Calculated properties

| compound | symmetry | theory | result |
|---|---|---|---|
| orthorhombic Nb2Pd2Pt | Immm, orthorhombic | r²SCAN | mean Bader charge (Nb) 1.22 e; mean Bader charge (Pd) -0.58 e; mean Bader charge (Pt) -1.27 e |
| monoclinic Cs5Rb2Au5 | C2/m, monoclinic | r²SCAN | mean Bader charge (Cs) 0.70 e; mean Bader charge (Rb) 0.70 e; mean Bader charge (Au) -0.98 e |
| orthorhombic Y2SiAs | Cmcm, orthorhombic | r²SCAN | mean Bader charge (Y) 1.68 e; mean Bader charge (Si) -1.44 e; mean Bader charge (As) -1.92 e |
| monoclinic Tl2PbHfCl8 | P2/m, monoclinic | r2SCAN+rVV10 | mean Bader charge (Tl) 0.77 e; mean Bader charge (Pb) 1.36 e; mean Bader charge (Hf) 2.49 e; mean Bader charge (Cl) -0.67 e |